DFT results

crystal; symmetry; system; functional; calculated band gap [eV]
SrLaGa8; C2/m; +1% biaxial strain parallel to (001); DFT (PBEsol); 0.00
Cr3Te2Se2; C2/m; non-spin-polarized; HSEsol; 0.00
C2H5N3O3; Cc; -; HSE06+D3(BJ); 4.58
Li6AsSb; P-6m2; -; DFT (r2SCAN); 0.83